Calculated properties

[DFT-r2SCAN] Li₅Ca₂Zr₃N₇ [#160]: theoretical density = 4.10 g/cm³, E_compound − E_competing phases = 67 meV/atom, cohesive energy = 4.94 eV atom⁻¹
[DFT-PBEsol] TlAuS2 [P4/mbm]: theoretical density = 8.10 g/cm³, density of states at the Fermi level = 0.07 per eV per atom
[r2SCAN+rVV10] α-antimony tribromide: theoretical density = 4.48 g/cm³, cohesive energy = 2.47 eV atom⁻¹ [experimental value: density 4.36 g/cm³ (alpha, calculated from X-ray cell); SbBr3 (phase not stated): cohesive energy 2.25 eV per atom (heats of formation)]
[DFT-r2SCAN] Cr₂MnFeP₄ [#9]: theoretical density = 5.63 g/cm³, cohesive energy = 4.05 eV atom⁻¹, density of states at the Fermi level = 0.385 per eV per atom
[DFT-r2SCAN] BeVN₂ [#186]: theoretical density = 4.49 g/cm³, E_compound − E_competing phases = 114 meV/atom, cohesive energy = 5.58 eV atom⁻¹, density of states at the Fermi level = 0.24 per eV per atom
[r2SCAN+U] lithium perrhenate [#216]: theoretical density = 2.84 g/cm³, E_compound − E_competing phases = 21 meV/atom [experimental value: LiReO4 (P-1): density 4.81 g/cm³]
[r2SCAN+rVV10] Tl₂ZnS₂ [#72]: theoretical density = 6.99 g/cm³, cohesive energy = 3.07 eV atom⁻¹
[r2SCAN+D4] skippenite (Bi₂TeSe₂): theoretical density = 7.48 g/cm³, E_compound − E_competing phases = 41 meV/atom [experimental value: density 7.94 g/cm³ (tetradymite structure, from X-ray cell)]
[r2SCAN+U] sodium nickel oxide [#122]: theoretical density = 3.72 g/cm³, E_compound − E_competing phases = 169 meV/atom [experimental value: NaNiO2 (monoclinic low-temperature form, C2/m): density 4.72 g/cm³]
[optB86b-vdW] thallium oxychloride [#166]: theoretical density = 7.36 g/cm³, E_compound − E_competing phases = 11 meV/atom
[DFT-r2SCAN] LiHgO [#139]: theoretical density = 7.27 g/cm³, E_compound − E_competing phases = 32 meV/atom, cohesive energy = 2.83 eV atom⁻¹
[DFT-PBE] Ru₂B₃ [#194]: theoretical density = 8.25 g/cm³, E_compound − E_competing phases = -28 meV/atom, cohesive energy = 6.78 eV atom⁻¹, density of states at the Fermi level = 0.20 per eV per atom [experimental value: density 8.32 g/cm³ (hexagonal, theoretical density from lattice)]
[DFT-r2SCAN] LuHfTi₂Ge₂ [#129]: theoretical density = 8.72 g/cm³, E_compound − E_competing phases = 27 meV/atom, cohesive energy = 5.38 eV atom⁻¹, density of states at the Fermi level = 0.48 per eV per atom
[DFT-r2SCAN] NaMnHO [#9]: theoretical density = 3.29 g/cm³, cohesive energy = 3.43 eV atom⁻¹
[DFT-r2SCAN] Al₂Ta₆O₁₁ [#164]: theoretical density = 9.86 g/cm³, E_compound − E_competing phases = -10 meV/atom, cohesive energy = 7.26 eV atom⁻¹
[DFT-r2SCAN] rubidium tetrachlorocuprate [#64]: theoretical density = 3.12 g/cm³, E_compound − E_competing phases = -15 meV/atom, cohesive energy = 3.15 eV atom⁻¹
[DFT-PBE] HfVSi [#129]: theoretical density = 8.89 g/cm³, E_compound − E_competing phases = -79 meV/atom, cohesive energy = 6.18 eV atom⁻¹, density of states at the Fermi level = 0.43 per eV per atom
[r2SCAN+rVV10] ordered FeSe₁.₅S₀.₅ [#6]: theoretical density = 6.78 g/cm³, E_compound − E_competing phases = 22 meV/atom, cohesive energy = 3.88 eV atom⁻¹
[r2SCAN+rVV10] (PCl₃)(POCl₃) [#2]: theoretical density = 2.10 g/cm³, E_compound − E_competing phases = 7 meV/atom, cohesive energy = 3.07 eV atom⁻¹
[DFT-r2SCAN] Ni₂(BO₃)(CO₃) [#13]: theoretical density = 4.59 g/cm³, cohesive energy = 5.59 eV atom⁻¹, density of states at the Fermi level = 0.11 per eV per atom
[r2SCAN+rVV10] Cs₃P₇ [#146]: theoretical density = 2.96 g/cm³, E_compound − E_competing phases = 71 meV/atom, cohesive energy = 3.20 eV atom⁻¹
[DFT-r2SCAN] CaHfO3 [Imma]: theoretical density = 6.88 g/cm³, E_compound − E_competing phases = 25 meV/atom, cohesive energy = 7.02 eV atom⁻¹
[DFT-r2SCAN] AgAlSiTe4 [I-4]: theoretical density = 5.13 g/cm³, E_compound − E_competing phases = -1 meV/atom, cohesive energy = 3.18 eV atom⁻¹
[DFT-PBE] Er₂Pd₂In [#127]: theoretical density = 10.09 g/cm³, E_compound − E_competing phases = -13 meV/atom, density of states at the Fermi level = 0.55 per eV per atom